DFT results

compound; functional; formation energy from the elements [eV per atom]
half-Heusler ScPtSb; HSEsol; -1.41